Simulation summary

[Au(NO₃)(H₂O)₃]²⁺(aq), square planar, singlet, ligand bound by 1 O; ligand, in any protonation state: nitrate by B3LYP-D4/C-PCM with no outer waters -> distance from the most positive H to its bonded O atom 0.981 Å, vibrational ZPE 250.1 kJ mol⁻¹, coordination number of Au 4
[In(C₂H₆O₂)(H₂O)₅]³⁺ in aqueous solution, octahedral, singlet, ligand bound by 1 alcohol OH, protonated at alcohol O and coordinated alcohol O; ligand, in any protonation state: ethylene glycol by B3LYP-D4/C-PCM with no outer waters -> distance from the most positive H to its bonded O atom 0.974 Å, vibrational ZPE 562.7 kJ mol⁻¹, coordination number of In 6